{"compound": "Mn3Fe5B4", "space_group": "Cmmm, #65", "method": "DFT-r2SCAN", "maximum local magnetic moment [μB]": 2.76, "μ_0M_s [T]": 0.00, "absolute spin polarisation at the Fermi level [%]": 0.00, "ferromagnetic stabilization energy relative to the lowest competing magnetic order [meV per magnetic atom]": -7}
{"compound": "RbAgFeF6", "space_group": "I-4m2", "method": "DFT-HSE06", "maximum local magnetic moment [μB]": 4.02, "μ_0M_s [T]": 0.00, "ferromagnetic stabilization energy relative to the lowest competing magnetic order [meV per magnetic atom]": -2}
{"compound": "ScGa2N3", "space_group": "P3m1, #156", "method": "DFT-r2SCAN", "remark": "the magnetic order is undecided", "maximum local magnetic moment [μB]": 0.24, "μ_0M_s [T]": 0.01, "absolute spin polarisation at the Fermi level [%]": 51, "ferromagnetic stabilization energy relative to the lowest competing magnetic order [meV per magnetic atom]": 0.0}
{"compound": "EuNi3N3", "space_group": "Pmm2, #25", "method": "DFT-r2SCAN", "remark": "the magnetic order is undecided", "maximum local magnetic moment [μB]": 6.51, "μ_0M_s [T]": 0.48, "absolute spin polarisation at the Fermi level [%]": 72}